According to r2SCAN+rVV10, the reaction SiH4 → SiH3* + H* (dissociative adsorption) on bare Pt(111) (1.07 nm² cell) (remark: this method missed its lab check on barriers; no saddle was found) has an E_a (relative to the path's starting point) of 0.00 eV.
At the rev-vdW-DF2//r2SCAN+rVV10 level, the reaction SiH3CH3(g) → SiH3* + CH3* (dissociative adsorption; SiH3 goes to the Sn atom and CH3 to the Ge atom) at neighbouring atoms of two dimers in one row (bare Ge and bare Sn) on hydrogen-passivated (2×1) reconstruction of the germanium (001) surface, outside the reaction site (lateral cell area of 2.56 nm²) (remark: r2SCAN+rVV10 missed its lab check on barriers) shows a barrier height referenced to the adsorbed state of 1.43 eV, a TS energy vs. separated reactants of 0.98 eV, a reverse activation energy of 2.07 eV and an overall barrier height, largest energy difference between any state and a later, higher one of 1.43 eV.
At the rev-vdW-DF2//r2SCAN+rVV10 level, the ligand transfer O* + SOF2 → O-SOF* + F*, which hands F to a top In atom (originally bonded to 5 O) on bare bixbyite In2O3(111) (1.78 nm² cell) (remark: not checked against measurements; a higher saddle may lie on the way; a ligand has nearly transferred in the adsorbed state) shows an E(TS) − E(adsorbed state) of 0.88 eV and a maximum energy climb along the reaction path, from any state to a later one of 0.88 eV.
According to r2SCAN+rVV10, the etch step (*Ge)(*Si)Ge(OH)2 + H2O(g) → (*Si)Ge(OH)3 + *GeH (H2O breaking the Ge-Ge back bond; once the site has reacted with 1 H2O) on Si0.5Ge0.5(100)-(2×1), with one H on each dimer atom (at the Ge that starts bonded to O at 1.79, O at 1.80, Si at 2.40 and Ge at 2.44 Å, whose 2.44 Å bond breaks, 1.22 nm² cell) (remark: this method missed its lab check on barriers; one random arrangement of the alloy) has an E_act (adsorbed reactants → TS) of 1.65 eV, an E_TS (relative to separated reactants) of 1.13 eV and a reverse activation energy of 0.90 eV.